Calculated properties

* methylated a-SiO2 (SiOCH model) with 2.8 Si-CH3 and 1.4 OH per nm², reaction Si(nBu)(OH)3 → C4H11O3Si* + H* (by O-H scission, opening one of the surface's Si-O bonds; Si(nBu)(OH)3 = butyltrihydroxysilane), surface cell area 1.45 nm², p = 10 Pa: transition-state theory on r2SCAN+rVV10 (remark: this method missed its lab check on sticking probabilities; one patch of a glass that a learned potential made; the slab may have a lower form) Arrhenius activation energy at 250 °C, relative to the adsorbed state 0.76 eV, log10 of the prefactor of the reaction from the adsorbed state in s⁻¹ at 250 °C 12.5, log10 of the forward rate constant from the adsorbed state (s⁻¹) at 250 °C 5.1, log10 k_r (reverse reaction, k_r in s⁻¹) at 250 °C 1.1, log10(r_fwd / s⁻¹) per site at 250 °C, reverse reaction neglected -0.7
* β-Si3N4(0001) with 6.0 OH and 6.0 NH per nm², reaction OH* + EtOH → OEt* + H2O (EtOH = ethanol), 1.50 nm² cell, gas at 10 Pa: transition-state theory on optB88-vdW//r2SCAN+rVV10 (remark: r2SCAN+rVV10 missed its lab check on sticking probabilities; the slab has a lower form) Arrhenius activation energy at 250 °C, relative to the adsorbed state 2.07 eV, log10 of the forward rate constant from the adsorbed state (s⁻¹) at 250 °C -7.9, log10 k_r (reverse reaction, k_r in s⁻¹) at 250 °C -5.7, base-10 logarithm of the reactive sticking coefficient, 250 °C -17.7
* Ru (0001), bare, reaction Si(nBu)(OH)3 → C4H11O3Si* + H* (by O-H scission; Si(nBu)(OH)3 = butyltrihydroxysilane), surface cell area 1.01 nm², p = 10 Pa: transition-state theory on rev-vdW-DF2//r2SCAN+rVV10 (remark: this method missed its lab check on sticking probabilities; with estimated vibrations) Arrhenius activation energy at 250 °C, relative to the adsorbed state 0.25 eV, log10 of the forward rate constant from the adsorbed state (s⁻¹) at 250 °C 10.4, log10 k_r (reverse reaction, k_r in s⁻¹) at 250 °C 3.6, base-10 logarithm of the reactive sticking coefficient, 250 °C 0.0
* bare TiN(100), reaction HfCl4 → HfCl3* + Cl* at a full inhibitor layer of aniline (bound by aniline → C6H6N* + ½ H2; 4.5 per nm²), less one molecule per cell,, 1.78 nm² cell, gas at 10 Pa: transition-state theory on rev-vdW-DF2//r2SCAN+rVV10 (remark: not checked against measurements; from a constrained structure, not a true saddle; the top may be a constrained point on the way into the layer; with estimated vibrations) Arrhenius activation energy at 250 °C, relative to the adsorbed state 0.55 eV, log10 of the forward rate constant from the adsorbed state (s⁻¹) at 250 °C 8.2, log10 k_r (reverse reaction, k_r in s⁻¹) at 250 °C -9.4, base-10 logarithm of the reactive sticking coefficient, 250 °C -4.7
* W (110), bare, reaction [C4H9O3P]H* + HfCp2Me2 → [C4H9O3P]Hf(C5H5)2Me* + CH4 (HfCp2Me2 = bis(cyclopentadienyl)dimethylhafnium) at a full inhibitor layer of butylphosphonic acid (bound by BuPO3H2 → PC4H10O3* + ½ H2; 5.4 per nm²), less one molecule per cell,, surface cell area 1.48 nm², p = 10 Pa: transition-state theory on r2SCAN+rVV10 (remark: not checked against measurements; its electronic state is in doubt; the reference layer relaxed to a lower form; with estimated vibrations) Arrhenius activation energy at 250 °C, relative to the adsorbed state 1.67 eV, log10 of the prefactor of the reaction from the adsorbed state in s⁻¹ at 250 °C 10.0, log10 of the forward rate constant from the adsorbed state (s⁻¹) at 250 °C -6.0
* amorphous HfO2 with 6.7 OH/nm², reaction [C6H5S]* + Hf(NMe2)4 → NMe2* + [C6H5S]Hf(NMe2)3 (Hf(NMe2)4 = tetrakis(dimethylamido)hafnium) at a full inhibitor layer of benzenethiol (bound by PhSH + OH* → C6H5S* + H2O; 4.2 per nm²), less one molecule per cell,, surface cell area 1.19 nm², p = 10 Pa: transition-state theory on optB88-vdW//r2SCAN+rVV10 (remark: not checked against measurements; from a constrained structure, not a true saddle; one patch of a glass that a learned potential made; the true top may be higher; with estimated vibrations) Arrhenius activation energy at 250 °C, relative to the adsorbed state 0.23 eV, log10 of the forward rate constant from the adsorbed state (s⁻¹) at 250 °C 6.9, log10 k_r (reverse reaction, k_r in s⁻¹) at 250 °C 11.7, base-10 logarithm of the reactive sticking coefficient, 250 °C -2.2
* amorphous Al2O3 with 7.2 OH/nm², reaction OH* + benzotriazole → C6H4N3* + H2O, surface cell area 1.11 nm², p = 10 Pa: transition-state theory on optB88-vdW//r2SCAN+rVV10 (remark: r2SCAN+rVV10 missed its lab check on sticking probabilities; a higher saddle may lie on the way; includes a surface proton's move; one patch of a glass that a learned potential made; other bonds change too; the slab has a lower form) Arrhenius activation energy at 250 °C, relative to the adsorbed state 0.53 eV, log10 of the forward rate constant from the adsorbed state (s⁻¹) at 250 °C 7.2